ordered ZrS0.5Se1.5 (P3m1, trigonal); GW (G₀W₀@PBE); computed minimum direct energy gap 1.571 eV
PtFe2 (P-3m1, trigonal); AM05; magnetic moment 1.93 μB per atom